Calculated properties

With HSE06 hybrid DFT, we obtain for orthorhombic ordered Ca0.25Sr0.75S (Cmmm, #65) a formation energy per atom of -2.32 eV atom⁻¹.

Calculations on trigonal GeSi10C (P3m1, #156) (+1.5% biaxial strain in the (11-20) plane) with DFT (PBEsol) yield an E(ε) − E(0) of 5.090 meV/atom and a mean in-plane normal stress in the tension-positive convention of 2.974 GPa.

With r2SCAN meta-GGA, we obtain for tetragonal Ga2GeTe (I-42d, #122) a hole effective mass mh* harmonically averaged over directions of 0.099 m_0.

Calculations on tetragonal B5N2P2As (I-4m2, #119) with BEEF-vdW (remark: without LO-TO splitting) yield a highest phonon wavenumber at q = 0 (without LO–TO splitting) of 915 cm⁻¹.

Calculations on rhombohedral LaNiCuGa (R3m, #160) (-1.5% uniaxial strain along [1-100]) with r2SCAN meta-GGA (remark: without LO-TO splitting) yield a highest phonon wavenumber at q = 0 (without LO–TO splitting) of 242 cm⁻¹.

Calculations on tetragonal RhCo2Sn (P4/mmm, #123) with r²SCAN+rVV10 yield a density of states within about 0.2 eV of the Fermi energy of 0.454 states/eV per atom, an average Fermi velocity of 3.813 10⁵ m/s, a spin polarization near EF of -48.39 % and a largest atomic spin magnetic moment of 1.802 μB.

Calculations on rhombohedral BaAl2B2O7 (R32, #155) with r2SCAN meta-GGA yield an atomic volume of 13.7 A^3/atom.

With SCAN, we obtain for hexagonal TiCoSi (P-62m, #189) (remark: doubtful: it includes the strain energy of another functional's geometry) a formation energy per atom of -0.77 eV atom⁻¹.

Calculations on tetragonal HfCo3Al2 (P4/mmm, #123) with HSE06 hybrid DFT (remark: without LO-TO splitting) yield a highest phonon wavenumber at q = 0 (without LO–TO splitting) of 402 cm⁻¹.

With GW (G0W0@r²SCAN), we obtain for monoclinic Pb3Zn2STe4 (Cm, #8) a computed direct band gap of 1.303 eV.

Calculations on hexagonal MoTaAlC (P63mc, #186) with PET-OMat-S (machine-learned potential) yield a GH of 100.9 GPa, a Young's modulus (Voigt–Reuss–Hill average) of 254.5 GPa, an elastic stiffness c11 of 293.7 GPa, an elastic stiffness c12 of 81.29 GPa, an elastic stiffness c13 of 142.2 GPa and an elastic stiffness c33 of 283.1 GPa.

With PET-OMat-S (machine-learned potential), we obtain for tetragonal CsRbCa2P2 (P4mm, #99) an atomic volume of 34.5 A^3/atom.

With PET-OMAD-S (machine-learned potential), we obtain for orthorhombic VMo5 (Cmmm, #65) an atomic volume of 14.9 A^3/atom.

Calculations on orthorhombic HfGe (Cmcm, #63) with r2SCAN meta-GGA yield a density of 11.51 g/cc, an average nearest-neighbor distance ⟨dNN⟩ of 2.660 Å, a length of lattice vector a of 3.754 Å, a cell length b of 10.03 Å, a c of 3.850 Å and an average Hf-site bond length (7 nearest neighbors) of 2.804 Å.

Calculations on tetragonal Fr2KAsH2F4 (I4/mmm, #139) with r2SCAN meta-GGA yield a hole effective mass mh* harmonically averaged over directions of 0.959 m_0.

Calculations on wurtzite MgTe (+1.5% shear strain between [11-20] and [0001]) with AM05 yield a computed energy gap of 2.42 eV. Experimentally, unstrained MgTe (β, wurtzite, P63mc) has a band gap of 3.49 eV (direct).

With HSE06+D3, we obtain for triclinic Rh2Cl2I3Br (P1, #1) an atomic volume of 29.2 A^3/atom.

Calculations on cubic ScRhTe (F-43m, #216) with B3LYP yield a computed direct band gap of 1.495 eV.

With DFT (PBEsol), we obtain for tetragonal Ag2Cu2TiTe4 (I-42m, #121) (+0.75% biaxial strain in the (001) plane) an E(ε) − E(0) of 0.579 meV/atom and a mean in-plane normal stress in the tension-positive convention of 0.483 GPa.

Calculations on L12 VPt3 (-1.5% uniaxial strain along [001]) with HISS (remark: without LO-TO splitting) yield a highest phonon wavenumber at q = 0 (without LO–TO splitting) of 221 cm⁻¹.

Calculations on YCuSnSe2S (Cc) (-1.2% biaxial strain in the (100) plane) with r2SCAN meta-GGA yield a length of lattice vector a of 4.126 Å, a cell length b of 13.03 Å, a c of 10.51 Å, a density of 5.423 g/cc, an average nearest-neighbor distance ⟨dNN⟩ of 2.480 Å and a shortest bond length from Cu to its first coordination sphere of 2.296 Å.

Calculations on tetragonal Zr3ScCd4 (I4mm, #107) (on the lattice of Zr3ScAu4) with MACE-MPA-0 (machine-learned potential) (remark: without LO-TO splitting) yield a highest phonon wavenumber at q = 0 (without LO–TO splitting) of 217 cm⁻¹.

Calculations on MgHf2Zr (P4mm) with r2SCAN meta-GGA yield a phonon-limited in-plane resistivity ρab at 300 K of 43.05 micro-ohm cm, a phonon resistivity ρph parallel to c at T = 300 K of 75.08 micro-ohm cm, an electron-phonon coupling parameter of 0.646 and an electronic mean free path ℓ at 300 K of 3.434 nm.

Calculations on tetragonal Mg4Bi2O (I4/mmm, #139) with HSE06 hybrid DFT yield an atomic volume of 20.2 A^3/atom.

With DFT-LDA, we obtain for orthorhombic SiTe2 (Ibam, #72) (-1.5% biaxial strain in the (001) plane) an atomic volume of 30.0 A^3/atom.

Calculations on PtPdAgSi (P4mm) with PET-OMat-S (machine-learned potential) yield a formation energy per atom of -0.39 eV atom⁻¹.

With r2SCAN meta-GGA, we obtain for tetragonal AgCuPbSiTe4 (I-4, #82) a hole effective mass mh* harmonically averaged over directions of 0.364 m_0.

Calculations on Ti3LiAl2 (Cmmm) with DFT (PBEsol) (remark: without LO-TO splitting) yield a highest phonon wavenumber at q = 0 (without LO–TO splitting) of 437 cm⁻¹.

Calculations on tetragonal K2MgHfTe4 (I-42m, #121) with r2SCAN meta-GGA yield a formation energy per atom of -1.11 eV atom⁻¹.

Calculations on trigonal In4NAs3 (P3m1, #156) (at 3 GPa) with AM05 yield an atomic volume of 23.9 A^3/atom.

With PET-OMat-S+D3(BJ) (machine-learned potential), we obtain for In3Ga3Sb5P (Cm) a GH of 23.37 GPa, a Young's modulus (Voigt–Reuss–Hill average) of 60.28 GPa, a highest Γ-point phonon frequency of the simulation cell of 314.5 cm⁻¹, a ΔH_mix relative to InGaP2 (Cm) and InGaSb2 (Cm) of 30.88 meV/atom, a Poisson's ratio (Voigt–Reuss–Hill average) of 0.290 and an empirically predicted hardness HV of 3.529 GPa.

Calculations on tetragonal Hf2ZrCuN (P4/mmm, #123) (on the lattice of Hf2ZrAgN) with DFT (PBEsol) yield a density of states within about 0.2 eV of the Fermi energy of 0.477 states/eV per atom, a direction-averaged Drude plasma frequency of 4.090 eV, an unscreened plasma energy in the basal plane of 3.990 eV, a Drude plasma energy ħω_p along the c axis of 4.283 eV, a mean ρ0 × λ over crystal directions of 14.48 10⁻¹⁶ Ω m² and a ρλ perpendicular to the c-axis of 15.02 10⁻¹⁶ Ω m².